[HSE06 hybrid DFT] orthorhombic intermetallic V2Pt (Fmmm, #69): density of states within about 0.2 eV of the Fermi energy = 0.843 states/eV per atom, average electron speed at the Fermi level = 4.115 10⁵ m/s